Compound, Symmetry, Case, measured, Method, Calculated electronic band gap [eV]
ordered MgS0.8Te0.2, "I-4m2, #119", "(001) in-plane biaxial strain of +2%, no out-of-plane cell relaxation", -, HISS, 2.89
Zr2CoNi, "P2_1/m, #11", 12 GPa, -, hybrid DFT (HSE06), 0.00
CsLiCuAgBr4, "C2, #5", -, -, hybrid DFT (HSE06), 3.61
MgCa2S3, "Immm, #71", -, -, MN12-SX, 3.75
ScSi, "Pnma, #62", -, "ScSi (Cmcm): band gap = 0 eV (metallic, no gap)", r2SCAN+rVV10, 0.00
Li2TlNO4, "I-42m, #121", -, -, TPSSh, 3.90
BiNbO4, "C2/c, #15", -, BiNbO4 (phase not stated): band gap = 2.6 eV, RS-DDH, 3.83
ordered Sc0.25Ga0.25Al0.5N, "P3m1, #156", "-1.5% strain along [0001], no Poisson relaxation", -, r2SCAN0, 5.15